According to r2SCAN+rVV10, a vacuum-separated HfO2 (010) slab containing 6 cation planes and constructed from the non-centrosymmetric orthorhombic structure (space group Pca2_1) (polarization along c, HCl adsorbed on both sides, 1 per side per 26 Å² surface cell) (remark: not checked against measurements) has a ratio of mid-film to bulk polar displacement along the bulk polar direction of 108 %, a magnitude of the in-plane relative cation–anion displacement in the middle of the slab of 0.311 Å and a magnitude of the relative cation–anion displacement along the surface normal in the middle of the slab of 0.000 Å.

According to r2SCAN+rVV10, a free-standing (0001) film of 6 cation layers cut from wurtzite (P63mc) AlN (2×2 cell, with 4 × (F⁻ added on the positive face and H⁺ added on the negative face) per 33 Å² cell) (remark: not checked against measurements) has a ratio of mid-film to bulk polar displacement along the bulk polar direction of 115 %, a magnitude of the in-plane relative cation–anion displacement in the middle of the slab of 0.000 Å and a polar shift of the cation sublattice against the anion sublattice at the slab center, toward the positive face of 0.675 Å.

According to r2SCAN+rVV10, a vacuum-separated ZrO2 (101) slab containing 6 cation planes and constructed from the non-centrosymmetric orthorhombic structure (space group Pca2_1) (bare slab, polar direction along c) (remark: not checked against measurements; it may have no barrier to the lower form; only metastable) has a ratio of mid-film to bulk polar displacement along the bulk polar direction of 51 %, a magnitude of the in-plane relative cation–anion displacement in the middle of the slab of 0.145 Å and a polar shift of the cation sublattice against the anion sublattice at the slab center, toward the positive face of 0.068 Å.

According to r2SCAN+rVV10, a free-standing (011) film of 6 cation layers cut from polar orthorhombic (Pca21) Hf0.5Zr0.5O2 (polar axis c, Hf and Zr in alternate planes, 1×2 cell, with 1 × (O²⁻ added on the positive face and O²⁻ taken off on the negative face) per 75 Å² cell) (remark: not checked against measurements) has a ratio of mid-film to bulk polar displacement along the bulk polar direction of 90 %, a magnitude of the in-plane relative cation–anion displacement in the middle of the slab of 0.149 Å and a polar shift of the cation sublattice against the anion sublattice at the slab center, toward the positive face of 0.218 Å.

At the r2SCAN+rVV10 level, a freestanding GaN thin film with (10-10) orientation and 6 cation layers derived from the wurtzite structure (P63mc) (2×1 surface unit cell, area 33 Å², NH3 adsorbed on both sides, 1 on each) (remark: not checked against measurements) shows a ratio of mid-film to bulk polar displacement along the bulk polar direction of 100 %, a magnitude of the in-plane relative cation–anion displacement in the middle of the slab of 0.642 Å and a magnitude of the relative cation–anion displacement along the surface normal in the middle of the slab of 0.000 Å.

According to r2SCAN+rVV10, a freestanding ZnO thin film with (11-20) orientation and 3 cation layers derived from the wurtzite structure (P63mc) (clean slab) (remark: not checked against measurements) has a ratio of mid-film to bulk polar displacement along the bulk polar direction of 112 %, a magnitude of the in-plane relative cation–anion displacement in the middle of the slab of 0.699 Å and a magnitude of the relative cation–anion displacement along the surface normal in the middle of the slab of 0.000 Å.